wurtzite zinc monoxide, under uniaxial strain of -1.5% in the [11-20] direction
functional: PBE+D3
ΔE vs. the undeformed cell: 0.781 meV/atom
axial stress under uniaxial loading (tensile positive): -1.584 GPa

AlB3N3P (P3m1)
functional: HSE06@PBE
computed bandgap: 1.23 eV

hexagonal close-packed metallic rhodium
functional: DFT-PBEsol
remark: without LO-TO splitting
top zone-centre optical mode: 255 cm-1

MoO3 (molybdic oxide), freestanding sheet
functional: DFT-PBEsol
unit-cell parameter a: 3.664 angstrom
b-axis length: 3.876 angstrom
mean nearest-neighbor separation: 1.751 angstrom
thickness between the outermost atoms: 6.229 angstrom